crystal & space group & system & method & remark & result \\
\hline
MgCdNF & P3m1 & -1.5% biaxial strain in the (0001) plane & DFT-PBEsol & - & lowest optical phonon at the zone centre (negative if imaginary) 58.62 cm⁻¹ \\
NiI$_{2}$ & - & 2D sheet & DFT-PBEsol & not the ground state & lowest optical phonon at the zone centre (negative if imaginary) 79.42 cm⁻¹ \\
TiW & Cmmm & +2% biaxial strain in the (001) plane & PET-OMat-S (machine-learned potential) & - & lowest optical phonon at the zone centre (negative if imaginary) 146.5 cm⁻¹ \\
La$_{3}$Ir$_{8}$Ag & R3m & - & PET-MAD-S 1.6 (machine-learned potential) & - & lowest optical phonon at the zone centre (negative if imaginary) 43.72 cm⁻¹ \\
Mn$_{2}$Ni$_{4}$ZnSi & R-3m & - & SevenNet-l3i5 (machine-learned potential) & - & lowest optical phonon at the zone centre (negative if imaginary) 88.21 cm⁻¹ \\
ordered In$_{0.5}$Al$_{0.5}$N & P3m1 & -1% biaxial strain in the (0001) plane & PET-OMat-S (machine-learned potential) & - & lowest optical phonon at the zone centre (negative if imaginary) 144.7 cm⁻¹ \\
BaGa$_{2}$H$_{2}$ & P-3m1 & +3% uniaxial strain along [0001], other dimensions held & DFT-r2SCAN & - & lowest optical phonon at the zone centre (negative if imaginary) 90.63 cm⁻¹ \\
defect chalcopyrite HgAl$_{2}$Se$_{4}$ & - & - & DFT-PBEsol & - & lowest optical phonon at the zone centre (negative if imaginary) 50.03 cm⁻¹; mean electronic relative permittivity 7.470; long-wavelength refractive index (mean over directions) 2.733 \\